Crystal, Symmetry, Theory, Remark, Magnetic moment [μ_B/atom]
SrCuGe2O6, P-1, DFT-r2SCAN, -, 0.00
β-Fe2O5P, -, r2SCAN+U, -, 0.00
MnCeO3 perovskite, Pnma, DFT-PBE, -, 0.67
KRbCl2, Fm-3m, DFT-r2SCAN, -, 0.00
CdBaGeS4, I-4, DFT-r2SCAN, -, 0.00
PtPd8, I4/mmm, DFT-PBE, -, 0.00
In(OH)3, Cc, DFT-r2SCAN, -, 0.00
MnNaF4, P21/c, r2SCAN+U, the magnetic order is undecided, 0.67